Calculated properties

glassy silicon aluminum yttrium oxide (Al/(Si+Al+Y) = 0.41, Y/(Si+Al+Y) = 0.13) by r2SCAN (remark: a learned potential made the glass) => energy of formation (E_form) -3.108 eV atom⁻¹